Calculated properties

1. single layer of WSe₂, one impact of a neutral 25 eV Xe atom, perpendicular impact, aimed 0.51 Å laterally from a surface Se at the very top and 1.48 Å from a W atom 1.7 Å beneath the top, 0 K slab, at the instant of greatest force on the projectile: r2SCAN+rVV10 on r2SCAN geometries (remark: not checked against measurements; one trajectory, not a mean) potential energy change ΔE_pot from the resting slab and far-off projectile 10.85 eV
2. amorphous-phase InGaZnO₄, In atom (neighbours O at 2.12, 2.12, 2.13, 2.14 and 2.22 Å; nearest metal Zn at 3.12 Å; 5.06 Å from the defect) at an O vacancy with one H 4.1 Å away (charge 0; as H on metal; the missing O was bonded to 2 In, 1 Ga and 1 Zn; the metals nearest to the vacant site are In at 1.9 Å, In at 2.1 Å, Zn at 2.2 Å, Ga at 3.3 Å and Ga at 3.4 Å): r²SCAN (remark: a learned potential made the glass; it may ionize in a larger cell; this form is never the stable one in HSE06) s-orbital spin population in the atom's PAW sphere 0.004 electrons, np↑ − np↓ within the atomic PAW sphere 0.000 electrons, d-orbital spin population in the atom's PAW sphere 0.000 electrons
3. a shorted capacitor of wurtzite Al0.67Sc0.33N (0001) between Mo(110) electrodes, 8 cation planes thick, ordered alloy with zigzag chains of the rarer cation, bcc Mo strained to fit the film, single domain, with 1/3 O added for each outermost cation at its top interface, at the top electrode: LDA on r2SCAN+rVV10 geometries (remark: the same calculation in r2SCAN+rVV10 missed its lab check; an interface reacted; includes any change in the interface's bonding) n-type Schottky barrier for P away from the electrode relative to P toward it 0.16 eV
4. molybdenum phosphide (MoP) in P6̄m2, free-standing (112̄0) slab, 1.13 nm thick,, 7-atomic-layer slab, ordered N adsorption on the top side at a coverage of 5.6 × 10¹⁴ atoms/cm²: PBEsol on rescaled r2SCAN geometries (remark: functionals differ widely on its moments) N(EF) per atom of the conductor 0.709 states/(eV atom)
5. wurtzite beryllium oxide in P6₃mc, F at the O position (F_O), net magnetization 1 μB (q = 0), 0 μB (q = -1): HISS (remark: one charge is never the lowest (negative U); such values missed their lab check) free-to-bound emission linewidth at 0 K (hole capture in charge state -1) 0.90 eV
6. magnesium oxide (MgO) in Fm3̄m, Re at the Mg position (Re_Mg), net magnetization 2 μB (q = +3), 3 μB (q = +2): DD-r2SCAN (remark: the carrier changes its orbital on the way; from an extrapolated curve; such barriers missed their lab check, and real ones can be far lower) ΔEb for hole capture, q = +2 (classical, from potential energy curves along the configuration coordinate) 0.06 eV
7. HfO₂(1̄11) (monoclinic, fluorinated surface, 18.3 F/nm²), ligand transfer F* + TiCl4 → Cl* + TiFCl3, which hands Cl to a top Hf atom (originally bonded to 5 F and 3 O; already with 1 Cl in place of as many F), in-plane supercell area: 1.31 nm2: RPBE//r2SCAN+rVV10 (remark: r2SCAN+rVV10 missed its lab check on barriers; the saddle may be that of another motion; the starting surface has a lower form; the surface is metastable, as it has a lower form) forward activation barrier from an intermediate state 0.41 eV
8. YAG (YAG), Re at the Al position (Re_Al), at the 16a Wyckoff position with 6 O nearest neighbours, average distance 1.92 Å: HSE06 (remark: spin-orbit coupling matters here, and is left out; less sure for a partly filled d or f shell; the carriers may be the host's own; a charge may not be stable; the host's gap may be too narrow) (+4/+3) charge transition level above the VBM 0.41 eV, (+4/+3) charge transition level below the CBM 5.87 eV